First-principles data

Task: estimate the DFT (r2SCAN) result for Ca4MgSn3 (I4/mcm).
Answer: reflectance (450 nm) 48 %, reflectance (550 nm) 51 %, reflectance (633 nm) 46 % and reflectance (650 nm) 46 %

Q: What does DFT (r2SCAN) give for Pd4Au3Ga2 (C2/m)?
A: The nearest neighbours (Pd–Ga) is 2.53 Å, the nearest neighbours (Au–Au) is 2.71 Å and the nearest neighbours (Pd–Au) is 2.71 Å.